Simulation summary

Calculations on a hydroxyl's O at interstitial H (charge -1; with two electrons trapped on metals) in a-InGaZnO4 (cooling rate 270 K/ps) with HSE06 ΔSCF on r²SCAN geometries (remark: a learned potential made the glass; without the cell's charged background, about 0.2 eV higher per unit of positive charge; some sites may ionize in a larger cell; some sites aren't minima in HSE06; most sites include a lasting rearrangement of the glass; most sites are probably less stable than at charge +1) yield an O 1s XPS binding energy shift from the oxygen average of the defect-free film, mean of the 3 sites coordinated to 1 In and 1 Ga of 1.70 eV, a mean shift in O 1s core-electron binding energy (ΔCEBE) across the 4 sites whose first coordination shell is 1 In, 1 Ga and 1 Zn, measured from the O average in the defect-free film of 1.55 eV and an O 1s XPS binding energy shift from the oxygen average of the defect-free film, mean of the 4 sites coordinated to 1 In and 2 Zn of 1.13 eV.